DD-RSH-CAM gives Ru_Li in rhombohedral LiNbO3 in R3c (remark: less sure for a partly filled d or f shell; a charge may not be stable; the carriers may be the host's own) a transition level above valence band (+6/+5) of 1.11 eV and a transition level below conduction band (+6/+5) of 5.19 eV.